Simulation summary

Calculations on Y3Au4Ga4 [Immm, orthorhombic] with r2SCAN yield an elongation of the Wulff polyhedron of 1.06, an equilibrium crystal shape (ECS) flatness of 1.194, a Wulff-averaged surface energy of 1.11 J m⁻², a formation energy ΔEf for a 5 nm crystallite of -0.593 eV per atom and an ECS sphericity of 0.93. Calculations on an O vacancy (VO) in Ba5Au2O8 [I4/mmm, tetragonal] with the study of a defect in DD-RSH-CAM (with r2SCAN+rVV10's lattice and size correction) yield a min(ET − EV, EC − ET) for the deepest defect level in DD-RSH-CAM of 2.02 eV and an EC − ED of the anion vacancy (DD-RSH-CAM) of 2.02 eV. Calculations on the (210) surface of AcCu2Zn9 [I41/amd] with r2SCAN yield a surface energy per unit area of 1.25 J m⁻². With r2SCAN+rVV10, we obtain for a (0001)-oriented surface of α-strontium orthophosphate [R-3m, rhombohedral] a semilocal EA of -1.86 eV and an ionisation energy I at the semilocal level of 4.62 eV. With r2SCAN, we obtain for MnCoGa [P4/nmm, tetragonal] an E_f of -0.22 eV per atom. With r2SCAN, we obtain for La2Rh2Zn [C2/c, monoclinic] a magnetic moment of 0.00 μB per atom. Calculations on the (10-10) surface of hexagonal Rb3Bi [P63/mmc] with r2SCAN+rVV10 yield a surface energy per unit area of 0.22 J m⁻². Calculations on Ag3ZnF6 [P21/c, monoclinic] with HSE06 with spin-orbit coupling where it matters, at 300 K (remark: without spin-orbit coupling) yield a HSE06 hole DOS mass of 19.60 mₑ.